CH$_{3}$C(C)CCH$_{2}$* dissociation to CH$_{3}$C(C)CCH* + H* at the (0001) surface of ruthenium / r²SCAN+rVV10//rev-vdW-DF2 (remark: the same calculation in rev-vdW-DF2 missed its lab check) / activation energy (E$_{a}$) relative to the adsorbed reactant state 0.34 eV